Computed values

RuCoNi<sub>2</sub>Si<sub>8</sub> in P2/m, #10 / PBE (remark: doubtful: it includes the strain energy of another functional's geometry) / formation energy -0.31 eV/atom